Computed values

[HSE] ordered Ga0.2Al0.8P0.2As0.8 in Cm: minimum distance between any two atoms = 2.378 Å
[HLE17] YAlO3 in Pnma, Pb_Y, 1-in-8 replacement: computed widest band gap in the vicinity of the Fermi level = 4.451 eV, computed occupied-unoccupied gap = 0.408 eV
[GGA-PBEsol] ordered Cs0.5K0.5PbBr3 in Amm2: formation energy from the elements = -1.40 eV/atom
[HSE06+D3] ZrPtSSe3 in Cm, two-dimensional structure, 1 layer thick: computed Eg = 1.34 eV
[B3LYP] chalcopyrite CuGaS2: computed widest band gap in the vicinity of the Fermi level = 2.428 eV, computed occupied-unoccupied gap = 2.428 eV; vs expt.: band gap 2.38 eV (chalcopyrite, 298 K)
[HSE] Rb2LiTiCl6 in P-3m1, (10-10) surface, 12.1 Å film: net magnetization = 0.10 Bohr magnetons per atom
[LDA] RhSn2(101) surface in I4/mcm, slab thickness = 10.6 Å: electronic DOS in a window of about ±0.2 eV centered on the Fermi energy = 0.579 states/eV per atom
[r²SCAN] Pb5Se2Te3 in R-3m, (11-20) surface, 6.7 Å film: conduction band minimum below the vacuum level = 4.24 eV
[LDA+U] Rb2MnBr4 in I4/mmm: highest spin moment of any atom = 4.534 μ_B
[AM05] Ti4Ta2C5(110) surface in C2/m, slab thickness = 8.8 Å: electronic DOS in a window of about ±0.2 eV centered on the Fermi energy = 0.508 states/eV per atom
[r²SCAN] YSc2Cu(110) surface in Cmcm, slab thickness = 4.2 Å: mean distance to the closest neighbouring atom = 2.603 Å, slab thickness between the outermost nuclei = 3.086 Å, minimum distance between any two atoms = 2.558 Å
[r²SCAN] NaSrAs in F-43m: formation energy from the elements = -1.05 eV/atom